{"compound": "β-InSe", "space_group": "P6_3/mmc", "system": "at 1 GPa", "method": "r2SCAN+D3(BJ)", "mean atomic volume [Å3/atom]": 29}
{"compound": "MnAl2GeO6", "space_group": "R3", "method": "MACE-MPA-0 (machine-learned potential)", "mean atomic volume [Å3/atom]": 10}